Calculated properties

- isolated Mg adatom at the A-type step (square microfacet) of Rh(111): PBEsol (remark: the same calculation in r2SCAN+rVV10 missed its lab check on barriers) Ed on the upper terrace (hop mechanism) 0.082 eV, hopping activation energy along the base of the step 0.296 eV, step-down diffusion barrier via the hopping mechanism, relative to the upper-edge site 0.456 eV, additional step-edge barrier for hopping down, taken as descent saddle energy minus terrace saddle energy 0.462 eV, energy barrier for an adatom at the upper step edge to descend by exchange with a step-edge atom 1.015 eV, additional step-edge barrier for exchange descent, taken as descent saddle energy minus terrace saddle energy 1.021 eV